{"compound": "La2Hf2O5Se2 (1 0 1)", "space_group": "I4/mmm, tetragonal", "system": "8.0 Å film", "method": "HSE", "surface energy γ [J/m²]": 0.91}
{"compound": "SrGaP (0 1 0)", "space_group": "Pnma, orthorhombic", "system": "9.1 Å film", "method": "SevenNet-l3i5 (machine-learned potential)", "surface energy γ [J/m²]": 0.64}
{"compound": "Ti2In2N (10-11)", "space_group": "R-3m, rhombohedral", "system": "5.4 Å film", "method": "PET-OMAD-S (machine-learned potential)", "surface energy γ [J/m²]": 1.61}
{"compound": "ScAgZn2 (1 1 0)", "space_group": "Fm-3m, cubic", "system": "9.0 Å film", "method": "r²SCAN", "surface energy γ [J/m²]": 1.24}
{"compound": "Hf2ZrCN2 (1 0 0)", "space_group": "Immm, orthorhombic", "system": "9.7 Å film", "method": "r2SCAN+SOC", "surface energy γ [J/m²]": 3.20}
{"compound": "Mg6PtAg2 (10-10)", "space_group": "P-3m1, trigonal", "system": "12.2 Å film", "method": "MS-PBEl", "remark": "doubtful: it includes the strain energy of another functional's geometry", "surface energy γ [J/m²]": 0.91}
{"compound": "Ta2NbW5 (1 0 0)", "space_group": "I4/mmm, tetragonal", "system": "6.8 Å film", "method": "HSE", "remark": "doubtful: it includes the strain energy of another functional's geometry", "surface energy γ [J/m²]": 3.49}
{"compound": "V2RhGa (1 0 0)", "space_group": "I4/mmm, tetragonal", "system": "8.2 Å film", "method": "r²SCAN", "surface energy γ [J/m²]": 2.36}
{"compound": "MgAg2TeSe4 (1 1 0)", "space_group": "Imma, orthorhombic", "system": "8.3 Å film", "method": "BLYP", "remark": "doubtful: it includes the strain energy of another functional's geometry", "surface energy γ [J/m²]": 0.08}
{"compound": "AgCu4Al3 (11-20)", "space_group": "P3m1, trigonal", "system": "5.5 Å film", "method": "HISS", "remark": "doubtful: it includes the strain energy of another functional's geometry", "surface energy γ [J/m²]": 1.14}
{"compound": "MgZrNi2 (0 1 0)", "space_group": "Amm2, orthorhombic", "system": "10.1 Å film", "method": "r²SCAN", "surface energy γ [J/m²]": 1.73}
{"compound": "disilicon carbide (Si2C)", "space_group": "I-4m2, tetragonal", "system": "(1 0 0) surface, 4.9 Å film", "method": "non-SCC DFTB (tight binding)", "surface energy γ [J/m²]": 1.83}